Simulation summary

formula; space group; theory; frequency of the highest optical mode at Γ in the computed cell [cm-1]; Voigt-Reuss-Hill Poisson ratio ν_VRH; longitudinal sound speed in the polycrystalline material [km s⁻¹]; polycrystalline shear wave velocity [km s⁻¹]; Debye temperature Θ_D from the average sound velocity [K]
LaFeAl3; Pm-3m; PBEsol; 477.8; 0.204; 6.169; 3.761; 465.9